{"compound": "Cl-covered Mo(110) (5.4 Cl atoms per nm² on the terrace)", "system": "etch step *MoCl4 + *Cl → MoCl5(g) (the Mo is an adatom, and takes Cl from the terrace), 1.12 nm² surface cell", "method": "RPBE//r2SCAN+rVV10", "remark": "not checked against measurements; the open-shell product is less sure", "reaction energy to the separated products [eV]": 2.95, "desorption energy (E_des) of the gas-phase product [eV]": 3.10, "E_des (from the most stable adsorbed form found) [eV]": 3.61}